Crystal & Functional & d(C–H) at the transition state for the bond being cleaved [angstrom] & Rigid-slab imaginary frequency at the first-order saddle point, given as a positive number [cm⁻¹] & net adsorbate charge at the transition state from Bader analysis [e] & Change in forward activation energy on including zero-point energy [eV] \\
\hline
the reaction cyclo[C(C(CH2)(CH3))CHCHC(CH2)CHCH]* → cyclo[C(C(CH)(CH3))CHCHC(CH2)CHCH]* + H* on Ru(0001) & rev-vdW-DF2 & 1.57 & 855 & -0.81 & -0.11 \\